Calculated properties

compound, space group, case, method, remark, result
β-Ga2O3, C2/m, "vacancy of Ga next to interstitial H, charge -2, on the Ga site with 4 O at 1.84 to 1.87 Å, the Ga site with 4 O at 1.84 to 1.87 Å and the Ga site with 4 O at 1.84 to 1.87 Å, atom: O with 3 Ga at 1.89 to 1.94 Å, 2.0 Å from the defect", HSE06 ΔSCF on r²SCAN geometries, such values missed their lab check, O 1s core-level shift relative to the same site in the perfect crystal -1.85 eV; O 1s XPS chemical shift vs. the mean of all oxygen sites in the defect-free crystal -1.75 eV
amorphous In-Ga-Zn-O (In:Ga:Zn = 3:1:2), -, "O atom (neighbours In at 2.08 Å (which has 5 O), In at 2.10 Å (5 O), In at 2.16 Å (5 O)), defect-free, melt-quenched sample 1", HSE06 ΔSCF on r²SCAN geometries, not checked against measurements; a learned potential made the glass, O 1s core-level shift (CLS) from the mean O binding energy in the pristine film -0.23 eV
anatase TiO₂, -, "point defect Mg_Ti, charge -2, atom: O with 2 Ti at 1.86 to 1.87 Å and 1 Mg at 2.10 Å, 2.1 Å from the defect", r²SCAN ΔSCF, such values missed their lab check, O 1s XPS chemical shift relative to the defect-free host -0.44 eV; initial-state contribution to the O 1s core-level shift relative to the perfect crystal -0.53 eV; final-state term of the O 1s CLS (referenced to the defect-free bulk) 0.09 eV
non-crystalline InGaZnO₄, -, "O atom (neighbours Ga at 1.85 Å (which has 4 O), Zn at 1.89 Å (3 O), Zn at 1.98 Å (4 O); 3.93 Å from the defect) at an O vacancy (charge +2; the missing O was bonded to 2 Ga and 1 Zn; nearest metals Zn at 1.8 Å, Ga at 2.2 Å, Ga at 2.3 Å, Zn at 2.9 Å and Zn at 3.4 Å)", LAK ΔSCF on r²SCAN geometries, "not checked against measurements; a learned potential made the glass; without the cell's charged background, about 0.2 eV higher per unit of positive charge", O 1s core-level shift (CLS) from the mean O binding energy in the pristine film 0.43 eV
"AlN(0001), with NH2 on three in four of the top Al atoms and NH3 on the rest", -, "O atom (in C2H3O2, which has no bond to the surface; bonded to C; accepting 2 H bonds from N; one of 2 alike) of reacted acetic acid (split into C2H3O2 (with no bond to the surface) and H (on N)), coverage 1.00 per nm²", PBEsol ΔSCF on r²SCAN+rVV10 geometries, not checked against measurements; the slab has an unscreened polarization field; other products may be lower, O 1s XPS chemical shift referenced to the O atom bonded to C in the free AcOH molecule -3.58 eV
amorphous In-Ga oxide (In:Ga = 1:2), -, "O atom (neighbours Ga at 1.81 Å (which has 4 O), Ga at 1.89 Å (6 O), In at 2.03 Å (5 O); 2.52 Å from the defect) at an O vacancy (charge 0; the missing O was bonded to 2 In and 2 Ga; nearest metals Ga at 1.8 Å, In at 1.8 Å, Ga at 2.2 Å, In at 2.8 Å and Ga at 3.5 Å)", r²SCAN ΔSCF, not checked against measurements; a learned potential made the glass; includes a lasting rearrangement of the glass, O 1s core-level shift (CLS) from the mean O binding energy in the pristine film -0.17 eV
La-doped HfO₂/SiO₂ gate stack on Si(001), -, O atom (bonded to 2 Si at 1.66 Å and 1 La at 2.98 Å; 2.8 Å into the amorphous SiO2 from the Si/SiO2 interface at the channel's upper face) in a stack, r²SCAN ΔSCF on HSE06 geometries, atoms' shifts narrowly missed their lab check; one small model of the interface, ΔBE(O 1s) vs. the interior mean of the a-SiO₂ on the channel's top surface 0.43 eV
a-HfO₂ on a-InGaZn₄O₇, -, "O atom (bonded to 1 Ga at 1.83 Å, 2 Zn at 2.02 to 2.17 Å and 1 In at 2.24 Å; 6.6 Å into the amorphous InGaZn4O7 from the interface) in a stack", PBEsol ΔSCF on HSE06 geometries, atoms' shifts narrowly missed their lab check; one small model of the interface, O 1s XPS peak shift towards higher binding energy from the average position inside the amorphous InGaZn₄O₇ 0.19 eV; initial-state contribution to the O 1s core-level shift relative to the mean line inside the amorphous InGaZn₄O₇ 0.06 eV; final-state contribution to the O 1s core-level shift relative to the mean line inside the amorphous InGaZn₄O₇ 0.13 eV
SiO₂ on strained Si₀.₇₅Ge₀.₂₅(110) lattice-matched in plane to Si, -, O atom (bonded to 3 Si at 1.77 to 1.81 Å; 1.8 Å from the defect's centre; 3.7 Å into the amorphous SiO2 from the interface) at a Si dangling bond (backed by three O) (charge +1; 4.0 Å into the amorphous SiO2 from the interface) in a stack, r²SCAN ΔSCF on HSE06 geometries, atoms' shifts narrowly missed their lab check; one small model of the interface; atoms move off their sites, O 1s chemical shift relative to the same atom in the absence of the defect 2.77 eV
bilayer model 2 of a-SiO₂ on top of a-InGaZnO₄, -, O atom (bonded to 2 Si at 1.62 to 1.64 Å with an angle of 136°; 2.9 Å from the defect's centre; 6.3 Å into the amorphous SiO2 from the interface) at an O vacancy with added NH (charge 0; 6.3 Å into the amorphous SiO2 from the interface) in a stack, r²SCAN ΔSCF on HSE06 geometries, atoms' shifts narrowly missed their lab check; one small model of the interface; includes this model's interface dipole, oxygen 1s binding energy minus its average over the interior of the amorphous InGaZnO₄ lacking the defect 1.81 eV
(101) face of alpha-cristobalite SiO₂ carrying 4.9 hydroxyls per square nanometre as single silanols, -, "O atom (in C7H11HfO2; bonded to H and Hf; accepting an H bond from O, donating an H bond to O) of the adsorbed product of the step O-Hf(MeCp)2(OMe)* + H2O → O-Hf(MeCp)(OH)(OMe)* + MeCpH (earlier: Hf(MeCp)2Me(OMe) binds at O-H and loses Me as CH4), coverage = 0.61/nm2", r²SCAN ΔSCF on r²SCAN+rVV10 geometries, not checked against measurements; the product may have lower forms, "O 1s core-level shift with respect to O bound to 2 H atoms in gaseous H₂O -2.62 eV; O 1s CLS in the initial-state approximation, relative to O bonded to 2 H in an isolated H₂O molecule 0.25 eV; screening contribution to the O 1s binding energy shift with respect to O bound to 2 H atoms in gaseous H₂O -2.87 eV"
amorphous In-Ga-Zn-O (In:Ga:Zn = 1:1:2), -, "O atom (neighbours Zn at 2.00 Å (which has 5 O), Zn at 2.05 Å (4 O), In at 2.10 Å (5 O), In at 2.12 Å (5 O); H at 2.23 Å; 2.23 Å from the defect) at interstitial H (charge -1; as H on metal; nearest metals Ga at 1.6 Å, Zn at 1.9 Å, Zn at 2.3 Å, In at 3.0 Å and Zn at 3.2 Å)", HSE06 ΔSCF on r²SCAN geometries, "not checked against measurements; a learned potential made the glass; usually not the lowest form at this charge; includes a lasting rearrangement of the glass; without the cell's charged background, about 0.2 eV higher per unit of positive charge", O 1s core-level shift (CLS) from the mean O binding energy in the pristine film -0.07 eV
TiN(001)/a-Al₂O₃/TiN(001) (+5.2 O/nm²), -, O atom (bonded to 3 Al at 1.77 to 1.92 Å; 2.7 Å from the defect's centre; 3.8 Å into the amorphous Al2O3 from the electrode's outer plane) at H on O's site (1.8 Å into the amorphous Al2O3 from the electrode's outer plane) in a stack, LAK ΔSCF on r²SCAN geometries, "atoms' shifts narrowly missed their lab check; one small model of the interface; the stack has a lower, rebuilt form", O 1s chemical shift relative to the same atom in the absence of the defect 0.14 eV
Al₂SiO₅-covered GaN(0001), -, O atom (bonded to 2 Si at 1.62 to 1.64 Å with an angle of 145°; 1.1 Å into the amorphous Al2SiO5 from the interface at the N face (000-1) of GaN) in a stack, r²SCAN ΔSCF on HSE06 geometries, atoms' shifts narrowly missed their lab check; one small model of the interface, O 1s XPS peak shift towards higher binding energy from the average position inside the amorphous Al₂SiO₅ 0.00 eV
bixbyite In₂O₃, "Ia-3, No. 206", "Zr_In-Oᵢ pair, charge +1, on the In site with 6 O at 2.13 to 2.23 Å, atom: O with 1 O at 1.48 Å, 1 Zr at 2.14 Å and 2 In at 2.18 to 2.30 Å, bonded to the defect's own O", r²SCAN ΔSCF, such values missed their lab check, O 1s XPS chemical shift relative to the defect-free host 2.99 eV; initial-state contribution to the O 1s core-level shift relative to the perfect crystal 2.66 eV; final-state term of the O 1s CLS (referenced to the defect-free bulk) 0.33 eV
amorphous In-Ga-Zn oxide (In:Ga:Zn = 4:2:3), -, hydroxyl's O at interstitial H (charge +1), HSE06 ΔSCF on r²SCAN geometries, "a learned potential made the glass; without the cell's charged background, about 0.2 eV higher per unit of positive charge; some sites aren't minima in HSE06; some sites include a lasting rearrangement of the glass", "average O 1s binding energy shift of 23 sites with respect to the O average in the defect-free film 1.39 eV; lowest of 23 site-resolved oxygen 1s binding-energy shifts, with the oxygen mean in the defect-free film taken as zero 0.62 eV; O 1s core-level binding energy shift relative to the O average in the defect-free film (maximum over 23 sites) 1.98 eV; O 1s XPS binding energy shift from the oxygen average of the defect-free film, mean of the 6 sites coordinated to 2 In and 1 Zn 1.34 eV; site-averaged O 1s CLS in 3-fold indium coordination (3 sites, site BE minus mean O BE in the defect-free film) 1.53 eV; O 1s XPS binding energy shift from the oxygen average of the defect-free film, mean of the 6 sites coordinated to 1 In and 2 Zn 1.60 eV"
bare Ge(100) in the p(2×2) buckled-dimer reconstruction, -, "O atom (bonded to H and C) of intact adsorbed HCOOH, coverage = 0.78/nm2", PBEsol ΔSCF on r²SCAN+rVV10 geometries, "not checked against measurements; less sure, as electrons probably drifted into a level that the hole pulls down", O 1s binding energy shift relative to O bonded to H and C in gas-phase HCOOH -1.83 eV
a-GaZnO (Ga:Zn = 1:1), -, "O atom (neighbours Ga at 1.85 Å (which has 4 O), Ga at 1.88 Å (4 O), Zn at 1.94 Å (4 O)), defect-free, melt-quenched sample 1", r²SCAN ΔSCF, not checked against measurements; a learned potential made the glass, O 1s core-level shift (CLS) from the mean O binding energy in the pristine film 0.21 eV
a-InZnO (In:Zn = 1:1), -, "O atom (neighbours Zn at 1.93 Å (which has 4 O), Zn at 1.96 Å (2 O), Zn at 1.97 Å (5 O), In at 2.12 Å (5 O); 3.06 Å from the defect) at an O vacancy (charge 0; the missing O was bonded to 1 In and 3 Zn; nearest metals Zn at 1.4 Å, Zn at 1.8 Å, Zn at 1.9 Å, In at 2.3 Å and Zn at 3.0 Å)", HSE06 ΔSCF on r²SCAN geometries, not checked against measurements; a learned potential made the glass, O 1s core-level shift (CLS) from the mean O binding energy in the pristine film 0.18 eV
Cu(111) (clean surface), -, "O atom (bonded to 2 O) of intact adsorbed O3, coverage = 1.14/nm2", PBEsol ΔSCF on r²SCAN+rVV10 geometries, "not checked against measurements; at best metastable, as a reacted form is lower", "core-level O 1s binding-energy shift (relative to O bonded to 2 O in gaseous O3, after adding the adsorbate-free surface's work function) -9.98 eV"
amorphous In-Ga-Zn-O (In:Ga:Zn = 3:1:1), -, "O atom (neighbours Ga at 1.86 Å (which has 4 O), In at 2.14 Å (6 O), In at 2.19 Å (6 O), In at 2.39 Å (4 O); 3.27 Å from the defect) at an O vacancy holding one H (charge -1; as H on metal; the missing O was bonded to 2 In and 2 Zn; nearest metals Zn at 2.0 Å, In at 2.3 Å, In at 2.4 Å, Ga at 2.5 Å and Zn at 2.6 Å)", HSE06 ΔSCF on r²SCAN geometries, "not checked against measurements; a learned potential made the glass; it may ionize in a larger cell; metals trap two of the electrons, and in HSE06 such forms are almost never as stable as charge +1; without the cell's charged background, about 0.2 eV higher per unit of positive charge", O 1s core-level shift (CLS) from the mean O binding energy in the pristine film 0.32 eV
Ru/a-HfO₂/Ru junction with (0001)-oriented electrodes, -, O atom (bonded to 3 Hf at 2.15 to 2.20 Å and 1 Ru at 2.17 Å; 2.2 Å into the amorphous HfO2 from the electrode's outer plane) in a stack, r²SCAN ΔSCF, "atoms' shifts narrowly missed their lab check; one small model of the interface; the stack has a lower, rebuilt form; the shift's zero is unsure by a few tenths of an eV", "EB − ⟨EB⟩ for O 1s (average taken in amorphous HfO₂, 3–5.5 Å from the metal) -0.04 eV"
clean (110)-oriented RuAl surface, -, "O atom (bonded to C, and to Ru of the surface; one of 3 alike) of intact adsorbed tricarbonyl(1,3-cyclohexadiene)ruthenium, coverage = 1.00/nm2", r²SCAN ΔSCF on r²SCAN+rVV10 geometries, not checked against measurements, "core-level O 1s binding-energy shift (relative to O bonded to C in gaseous Ru(chd)(CO)3, after adding the adsorbate-free surface's work function) -3.51 eV; initial-state part of the O 1s shift (relative to O bonded to C in gaseous Ru(chd)(CO)3, after adding the adsorbate-free surface's work function) -0.48 eV; final-state (screening) part of the O 1s shift (relative to O bonded to C in gaseous Ru(chd)(CO)3, after adding the adsorbate-free surface's work function) -3.03 eV"
monoclinic ZrO₂, -, "point defect S_O, charge 0, on the O site with 3 Zr at 2.05 to 2.16 Å, atom: O with 3 Zr at 2.04 to 2.28 Å, 2.8 Å from the defect", PBEsol ΔSCF on r²SCAN geometries, such values missed their lab check, O 1s core-level shift relative to the same site in the perfect crystal -0.24 eV; O 1s XPS chemical shift vs. the mean of all oxygen sites in the defect-free crystal -0.46 eV